Computed values

compound  symmetry  functional  remark  magnetic moment per atom [μB per atom]
MnF<sub>2</sub>  P-31m, No. 162  r2SCAN+U+rVV10  -  0.56
orthorhombic KMgFeF₆  Ima2  r2SCAN+U  -  0.00
YPtCl7  R3  r2SCAN+rVV10  -  0.00
NbReO<sub>6</sub>  P4, No. 75  r2SCAN+U  -  0.00
ZrNiSn  P6<sub>3</sub>/mmc, No. 194  r²SCAN  -  0.00
Rb<sub>2</sub>Pb<sub>3</sub>O<sub>7</sub>  P31m, No. 157  r2SCAN+rVV10  -  0.00
Rb2CaFeH6  Fm-3m  GGA-PBE  -  0.00
Tl<sub>2</sub>HfF<sub>6</sub>  P-3m1, No. 164  r²SCAN  -  0.00
BeC<sub>2</sub>N<sub>4</sub>H<sub>2</sub>  Cc, No. 9  GGA-PBE  -  0.00
Sm<sub>2</sub>MnO<sub>4</sub>  I4/mmm, No. 139  r2SCAN+U  4f moments left out  0.00
NaMg<sub>2</sub>CoH<sub>4</sub>  I-42m, No. 121  GGA-PBE  -  0.00
BePO<sub>3</sub>F  P1, No. 1  r²SCAN  -  0.00
Ba<sub>2</sub>Cu<sub>3</sub>O<sub>4</sub>Cl<sub>2</sub>  I4/mmm, No. 139  HSE06  -  0.09
VCrH  P4/nmm, No. 129  GGA-PBE  -  0.00
Mg<sub>3</sub>N<sub>2</sub>  Pn-3m, No. 224  HSE06  -  0.00
TlLaTe<sub>2</sub>  R3m, No. 160  r²SCAN  -  0.00